Computed values

SCC-DFTB (tight binding) run on Si (Ia-3, cubic), under biaxial strain of +1.5% in the (110) plane finished: frequency of the lowest Γ-point optical mode (negative values denote imaginary frequencies) = 171.7 cm⁻¹
PET-OMAD-S (machine-learned potential) run on TiNH (F-43m, cubic), with the lattice vectors of ZrNH finished: frequency of the lowest Γ-point optical mode (negative values denote imaginary frequencies) = -96.33 cm⁻¹
PET-OMat-S (machine-learned potential) run on B19 WIr (Pmma), -0.8% biaxial strain in the (001) plane finished: frequency of the lowest Γ-point optical mode (negative values denote imaginary frequencies) = 87.45 cm⁻¹
DFT (PBEsol) run on CsRbPb2STe2 (Cm, monoclinic), [001]–[010] shear strain: +5.4% finished: frequency of the lowest Γ-point optical mode (negative values denote imaginary frequencies) = 17.12 cm⁻¹
PET-OMat-S+D3(BJ) (machine-learned potential) run on ordered In0.25Ga0.25Al0.5Sb (P-42m, tetragonal) finished: frequency of the lowest Γ-point optical mode (negative values denote imaginary frequencies) = 35.27 cm⁻¹
HSE06 hybrid DFT run on WGe (P213) finished: frequency of the lowest Γ-point optical mode (negative values denote imaginary frequencies) = 52.51 cm⁻¹
PET-OMat-S (machine-learned potential) run on ordered In2.5Ga0.5PBi2 (C2, monoclinic) finished: frequency of the lowest Γ-point optical mode (negative values denote imaginary frequencies) = 24.82 cm⁻¹
HSE06 hybrid DFT run on Co2Si (Fm-3m), +1% biaxial strain in the (001) plane finished: frequency of the lowest Γ-point optical mode (negative values denote imaginary frequencies) = 273.9 cm⁻¹
DFT-LDA run on MgPdGa (P-6m2, hexagonal) finished: frequency of the lowest Γ-point optical mode (negative values denote imaginary frequencies) = 75.32 cm⁻¹
PET-MAD-S 1.6 (machine-learned potential) run on Mg2AlSn (I4/mmm, tetragonal) finished: frequency of the lowest Γ-point optical mode (negative values denote imaginary frequencies) = 132.9 cm⁻¹
DFT (PBEsol) run on SiO2 (Ibam, orthorhombic), -1.2% uniaxial deformation along [100] finished: frequency of the lowest Γ-point optical mode (negative values denote imaginary frequencies) = -41.00 cm⁻¹, average high-frequency dielectric constant = 2.445, n_avg (long-wavelength limit, mean over directions) = 1.564; vs expt.: unstrained SiO2 (phase not stated): electronic permittivity 2.3 (from n squared); unstrained SiO2 (quartz, P3121): refractive index 1.55 (visible range)
HISS+SOC run on WPt2Cu (P4/mmm, tetragonal) finished: frequency of the lowest Γ-point optical mode (negative values denote imaginary frequencies) = 105.4 cm⁻¹
DFT (PBEsol) run on BiTeS (C2/m, monoclinic), +3.6% uniaxial deformation along [010] finished: frequency of the lowest Γ-point optical mode (negative values denote imaginary frequencies) = 28.71 cm⁻¹
MACE-MPA-0 (machine-learned potential) run on ordered Sn0.25Ge0.75 (R-3m, rhombohedral) finished: frequency of the lowest Γ-point optical mode (negative values denote imaginary frequencies) = 37.55 cm⁻¹
EAM (force field) run on Ag4Al (Immm, orthorhombic), P = 10 GPa finished: frequency of the lowest Γ-point optical mode (negative values denote imaginary frequencies) = 68.59 cm⁻¹
r2SCAN meta-GGA run on As2TlO4F (C2/m, monoclinic) (remark: doubtful: it relaxed to a cell whose proportions differ from the given one's by over 8%) finished: frequency of the lowest Γ-point optical mode (negative values denote imaginary frequencies) = -93.05 cm⁻¹, average high-frequency dielectric constant = 6.677, n_avg (long-wavelength limit, mean over directions) = 2.584
DFT (PBEsol) run on WMo2Al (Ama2, orthorhombic) finished: frequency of the lowest Γ-point optical mode (negative values denote imaginary frequencies) = 133.5 cm⁻¹, electron-phonon interaction constant lambda = 0.343, average distance an electron travels between collisions at 300 K = 6.618 nm
PET-OMat-S (machine-learned potential) run on Ag3Sb (Pmmn), +2.25% biaxial strain in the (010) plane finished: frequency of the lowest Γ-point optical mode (negative values denote imaginary frequencies) = 23.73 cm⁻¹
rev-vdW-DF2 run on LiBaAs (P-6m2) finished: frequency of the lowest Γ-point optical mode (negative values denote imaginary frequencies) = 82.26 cm⁻¹
PET-OMat-S (machine-learned potential) run on Co3IrGeSi3 (R3, rhombohedral) finished: frequency of the lowest Γ-point optical mode (negative values denote imaginary frequencies) = 106.5 cm⁻¹
DFT (PBEsol) run on Sn3Si11 (I-4m2, tetragonal) finished: frequency of the lowest Γ-point optical mode (negative values denote imaginary frequencies) = 49.90 cm⁻¹, average κ_L at 300 K = 27.89 W m⁻¹ K⁻¹, basal-plane (⊥ c) lattice thermal conductivity at T = 300 K = 35.69 W m⁻¹ K⁻¹, orientation-averaged phonon thermal conductivity at 300 K for isotopically pure material = 30.05 W m⁻¹ K⁻¹
DFT (PBEsol) run on CoNi3S4 (P-43m, cubic) finished: frequency of the lowest Γ-point optical mode (negative values denote imaginary frequencies) = 116.7 cm⁻¹
PBEsol+SOC run on Ce2N2Se (P-3m1, trigonal), under biaxial strain of -3% in the (0001) plane finished: frequency of the lowest Γ-point optical mode (negative values denote imaginary frequencies) = 121.8 cm⁻¹
rVV10 run on SOF2 (Pca21, orthorhombic) finished: frequency of the lowest Γ-point optical mode (negative values denote imaginary frequencies) = 24.92 cm⁻¹